Crystal	Symmetry	System	Functional	Remark	Result
amorphous HfO₂ with 6.7 OH groups/nm²	-	C atom (bonded to 2 H and 2 F) of intact adsorbed CH2F2, coverage 0.84 × 10¹⁴ cm⁻²	r2SCAN ΔSCF on r2SCAN+rVV10 geometries	not checked against measurements; one small patch, and a learned potential made the glass; less sure, as electrons probably drifted into a level that the hole pulls down	C 1s CLS (reference: C bonded to 2 H and 2 F in CH₂F₂ gas) -1.43 eV; final-state term of ΔE_B(C 1s) relative to C coordinated to 2 H and 2 F in gaseous CH₂F₂ -1.64 eV
clean Ir(111) surface	-	C atom (bonded to 3 H and N; one of 8 alike) of intact adsorbed Hf(NMe2)4, coverage 0.98 × 10¹⁴ cm⁻²	PBEsol ΔSCF on r2SCAN+rVV10 geometries	not checked against measurements	core-level C 1s binding-energy shift (relative to C bonded to 3 H and N in gaseous Hf(NMe2)4, a mean over 8 such atoms, after adding the adsorbate-free surface's work function) -0.65 eV
clean anatase TiO₂(101)	-	C atom (bonded to 3 H and N; one of 2 alike) of intact adsorbed HNMe2, coverage 0.86 × 10¹⁴ cm⁻²	PBEsol ΔSCF on r2SCAN+rVV10 geometries	not checked against measurements	carbon 1s core-electron binding-energy shift relative to C bonded to 3 H and N in gaseous HNMe2 -0.12 eV
amorphous SiO₂ with a surface fluorine density of 4.1 nm⁻²	-	C atom (bonded to 2 H and 2 C; C-C 1.52 Å) of intact adsorbed BuPO3H2, coverage 0.69 × 10¹⁴ cm⁻²	PBEsol ΔSCF on r2SCAN+rVV10 geometries	not checked against measurements; one small patch, and a learned potential made the glass; the surface is metastable, as it has a lower form	core-level C 1s binding-energy shift (relative to C bonded to 2 H and 2 C in gaseous BuPO3H2, 1.52 and 1.52 Å from its heavy neighbours) 0.26 eV
β-Si₃N₄(0001) slab terminated by 6.0 NH₂ and 6.0 NH per square nanometer of surface	-	C atom (in a molecule with no bond to the surface; bonded to 3 H and C; one of 3 alike) of intact adsorbed (3-aminopropyl)triethoxysilane, coverage 0.67 × 10¹⁴ cm⁻²	HSE06 ΔSCF on r2SCAN+rVV10 geometries	not checked against measurements	core-level C 1s binding-energy shift (relative to C bonded to 3 H and C in gaseous APTES) -0.83 eV
bare (100) face of MgO	-	C atom (bonded to 3 H and N; one of 6 alike) of intact adsorbed ZrCp(NMe2)3, coverage 0.71 × 10¹⁴ cm⁻²	PBEsol ΔSCF on r2SCAN+rVV10 geometries	not checked against measurements; a bond of the surface opens	C 1s binding energy shift with respect to C bound to 3 H and one N in gas-phase CpZr(NMe2)3 -0.85 eV
F/Si(100)-(2×1) (1 ML, one F per dimer atom)	-	C atom (in C2H5; bonded to 2 H and C, and to Si of the surface) of reacted AlEt3 (split into C4H10AlF (with F from the slab, on F) and C2H5 (on Si)), coverage 0.85 × 10¹⁴ cm⁻²	r2SCAN ΔSCF on r2SCAN+rVV10 geometries	not checked against measurements; other products may be lower	binding-energy shift ΔE_B of the C 1s level relative to C with 2 H, C and Al as neighbors in gaseous Et3Al 0.54 eV; initial-state C 1s CLS referenced to C bonded to 2 H, C and Al in AlEt3 vapor 2.37 eV; final-state part of the C 1s CLS vs. C bonded to 2 H, C and Al in gas-phase triethylaluminum -1.83 eV
Ru(0001), with a quarter layer of O in hcp hollows (2×2)	-	C atom (bonded to 3 H and Si; one of 3 alike) of intact adsorbed SiMe3(OH), coverage 0.99 per nm²	r2SCAN ΔSCF on r2SCAN+rVV10 geometries	not checked against measurements; the hole is probably overscreened in this small cell	core-level C 1s binding-energy shift (relative to C bonded to 3 H and Si in gaseous SiMe3(OH), after adding the adsorbate-free surface's work function) -0.63 eV; final-state (screening) part of the C 1s shift (relative to C bonded to 3 H and Si in gaseous SiMe3(OH), after adding the adsorbate-free surface's work function) -1.69 eV
bare (100) face of TiN	-	C atom (in CH3; bonded to 3 H, and to Ti of the surface) of the adsorbed product of the step AlMe2Cl → AlMeCl* + Me*, coverage 0.86 × 10¹⁴ cm⁻²	RPBE ΔSCF on r2SCAN+rVV10 geometries	not checked against measurements; the program warned about the relaxation's electronic state; the product may have lower forms	C 1s CLS (reference: C bonded to 3 H and Al in AlMe2Cl gas, WF of the adsorbate-free surface added) -4.33 eV
bare (110) face of InP	-	C atom (in C2H6In; bonded to 3 H and In; C-In 2.23 Å) of reacted InMe3 (split into C2H6In (on In and P) and CH3 (on P)), coverage 0.68 × 10¹⁴ cm⁻²	PBEsol ΔSCF on r2SCAN+rVV10 geometries	not checked against measurements; other products may be lower	C 1s core-level shift (CLS) referenced to C with 3 H and one In as bonded neighbors in the free TMIn molecule -1.22 eV
Ti₃AlC(001)/m-HfO₂(001)/Ti₃AlC(001) MIM structure	-	C atom (bonded to 5 Ti at 2.02 to 2.09 Å and 1 Al at 2.07 Å; bonded to the added Al; 2.1 Å into the electrode from the electrode's outer plane) at Al on Ti's site (in the electrode's outer plane) in a stack	r2SCAN ΔSCF	atoms' shifts narrowly missed their lab check; one small model of the interface; the stack's own moments are left out	C 1s binding energy shift with respect to the same atom without the defect 0.07 eV
bare Mo(110)	-	C atom (bonded to H, N and C, and to Mo of the surface; one of 2 alike) of intact adsorbed imidazole, coverage 0.89 per nm²	PBEsol ΔSCF on r2SCAN+rVV10 geometries	not checked against measurements	core-level C 1s binding-energy shift (relative to C bonded to H, C and N in gaseous imidazole, a mean over 2 such atoms, after adding the adsorbate-free surface's work function) -1.59 eV
clean (1̄11)-oriented monoclinic ZrO₂ surface	-	C atom (bonded to H, O and 2 C) of intact adsorbed AlMe2(OiPr), coverage 0.75 × 10¹⁴ cm⁻²	HSE06 ΔSCF on r2SCAN+rVV10 geometries	not checked against measurements	C 1s core-level shift with respect to C bound to H, O and 2 C in gas-phase dimethylaluminum isopropoxide -0.30 eV
clean Cu(100) surface	-	C atom (in C6H16NSi; bonded to 3 H and C; one of 4 alike) of reacted SiH3(NiPr2) (split into C6H16NSi (on Cu) and H (on Cu)), coverage 0.99 × 10¹⁴ cm⁻²	r2SCAN ΔSCF on r2SCAN+rVV10 geometries	not checked against measurements; other products may be lower; the hole is probably overscreened in this small cell; a charge-transfer final state, so the main line may lie higher	vacuum-referenced C 1s binding-energy shift (work function of the adsorbate-free surface added) vs. gas-phase SiH₃(NiPr₂) (C bonded to 3 H and C) -0.75 eV; core-hole relaxation part of the work-function-corrected ΔE_B(C 1s) w.r.t. C attached to 3 H and C in gas-phase SiH₃(NiPr₂) (adsorbate-free surface's φ added) -1.33 eV
N-incorporated SiO₂ on the polar surfaces of 4H-SiC	-	C atom (bonded to 1 H at 1.09 Å and 3 Si at 1.84 to 1.95 Å; bonded to the added H; 0.8 Å into the 4H-SiC from the interface at the C face (000-1) of 4H-SiC) at interstitial H (charge -1; 0.2 Å into the amorphous SiO2 from the interface at the C face (000-1) of 4H-SiC) in a stack	PBEsol ΔSCF on HSE06 geometries	atoms' shifts narrowly missed their lab check; one small model of the interface; atoms move off their sites	C 1s core-level shift relative to the mean binding energy inside defect-free 4H-SiC -0.18 eV; C 1s initial-state shift with respect to the average binding energy in the interior of the 4H-SiC without the defect -0.56 eV; final-state contribution to the C 1s core-level shift relative to the mean line inside defect-free 4H-SiC 0.38 eV
hydroxylated w-ZnO(0001) with a bridging OH coverage of 5.6 nm⁻²	-	C atom (bonded to 3 H and Si; one of 2 alike) of intact adsorbed SiMe2(NMe2)2, coverage 0.92 × 10¹⁴ cm⁻²	HSE06 ΔSCF on r2SCAN+rVV10 geometries	not checked against measurements; the slab has an unscreened polarization field; a bond of the surface opens	C 1s binding energy shift relative to C bonded to 3 H and one Si in gas-phase SiMe2(NMe2)2 -2.66 eV
bare cubic TaN(100), distorted	-	C atom (bonded to 2 H, C and Ga; one of 2 alike) of intact adsorbed GaEt3, coverage 0.65 per nm²	PBEsol ΔSCF on r2SCAN+rVV10 geometries	not checked against measurements; the thin slab distorts; the surface is metastable, as it has a lower form; the slab is probably too thin, so it may be 0.4 eV off; the hole is probably overscreened in this small cell	core-level C 1s binding-energy shift (relative to C bonded to 2 H, C and Ga in gaseous GaEt3, after adding the adsorbate-free surface's work function) -1.41 eV
bare NiAl(110)	-	C atom (bonded to O and 2 C, and to Ni of the surface; one of 2 alike) of intact adsorbed hexafluoroacetylacetone (enol), coverage 1.08 per nm²	r2SCAN ΔSCF on r2SCAN+rVV10 geometries	not checked against measurements	core-level C 1s binding-energy shift (relative to C bonded to O and 2 C in gaseous Hhfac, a mean over 2 such atoms, after adding the adsorbate-free surface's work function) -3.71 eV; initial-state part of the C 1s shift (relative to C bonded to O and 2 C in gaseous Hhfac, a mean over 2 such atoms, after adding the adsorbate-free surface's work function) -0.75 eV; final-state (screening) part of the C 1s shift (relative to C bonded to O and 2 C in gaseous Hhfac, a mean over 2 such atoms, after adding the adsorbate-free surface's work function) -2.96 eV
4H-SiC	P63mc	C on Si's site next to F on C's site, 4H polytype, charge -1, on the C site with 4 Si at 1.88 to 1.90 Å and the Si site with 4 C at 1.89 to 1.90 Å, atom: C with 3 C at 1.61 to 1.62 Å, part of the defect	HSE06 ΔSCF on r2SCAN geometries	such values missed their lab check	C 1s core-level shift with respect to the site-averaged pristine bulk value 0.71 eV
clean Rh(111) surface	-	C atom (bonded to 3 H and N; one of 6 alike) of intact adsorbed HfCp(NMe2)3, coverage 1.01 × 10¹⁴ cm⁻²	RPBE ΔSCF on r2SCAN+rVV10 geometries	not checked against measurements; partly dissociated, with a bond stretched by over 18%	E_B(C 1s) + Φ(adsorbate-free surface) − E_B(C 1s, C bonded to 3 H and N in gas-phase HfCp(NMe2)3) -0.27 eV
surface-hydroxylated bixbyite-structured In₂O₃(111) bearing 3.4 bridge-bonded OH per nm²	-	C atom (in C6H18HfN3; bonded to 3 H and N; one of 6 alike) of the adsorbed product of the step O-H* + Hf(NMe2)4 → O-Hf(NMe2)3* + HNMe2, coverage 0.56 × 10¹⁴ cm⁻²	HSE06 ΔSCF on r2SCAN+rVV10 geometries	not checked against measurements; the product may have lower forms	core-level shift of C 1s, referenced to C bonded to 3 H and N in isolated Hf(NMe2)4, mean of 8 such atoms -1.37 eV
(100)-oriented Si₀.₅Ge₀.₅ with a bare surface (tilted dimers, p(2×2) superstructure)	-	C atom (bonded to 2 C and O) of intact adsorbed acetylacetone (enol), coverage 0.82 × 10¹⁴ cm⁻²	HSE06 ΔSCF on r2SCAN+rVV10 geometries	not checked against measurements; one random arrangement of the alloy; less sure, as electrons probably drifted into a level that the hole pulls down	C 1s core-level shift relative to C bonded to O and 2 C in gas-phase Hacac (heavy-atom neighbors at 1.31, 1.38 and 1.49 Å) -2.12 eV
pristine NiSi(010) in the Pnma setting with b as the smallest lattice parameter	-	C atom (bonded to H and 2 C, and to Si of the surface; one of 3 alike) of intact adsorbed aniline, coverage 0.89 × 10¹⁴ cm⁻²	r2SCAN ΔSCF on r2SCAN+rVV10 geometries	not checked against measurements; the thin slab distorts; the surface is metastable, as it has a lower form	core-level C 1s binding-energy shift (relative to C bonded to H and 2 C in gaseous aniline, a mean over 3 such atoms, after adding the adsorbate-free surface's work function) -0.40 eV; initial-state part of the C 1s shift (relative to C bonded to H and 2 C in gaseous aniline, a mean over 3 such atoms, after adding the adsorbate-free surface's work function) 1.91 eV; final-state (screening) part of the C 1s shift (relative to C bonded to H and 2 C in gaseous aniline, a mean over 3 such atoms, after adding the adsorbate-free surface's work function) -2.31 eV
bare InAs(110)	-	C atom (in CH3; bonded to 3 H, and to In of the surface) of the adsorbed product of the step InMe3 → InMe2* + Me*, coverage 0.64 per nm²	PBEsol ΔSCF on r2SCAN+rVV10 geometries	not checked against measurements; the product may have lower forms	C 1s core-level shift (CLS) referenced to C with 3 H and one In as bonded neighbors in the free TMIn molecule -1.60 eV
amorphous Al₂O₃ with 7.2 OH groups/nm²	-	C atom (bonded to 3 H and N; one of 10 alike) of intact adsorbed Ta(NMe2)5, coverage 0.45 × 10¹⁴ cm⁻²	HSE06 ΔSCF on r2SCAN+rVV10 geometries	not checked against measurements; one small patch, and a learned potential made the glass; the surface is metastable, as it has a lower form; partly dissociated, with a bond stretched by over 18%; at best metastable, as a reacted form is lower; a bond of the surface opens	carbon 1s core-level binding-energy shift relative to C bonded to 3 H and N in gaseous Ta[N(CH3)2]5 -0.37 eV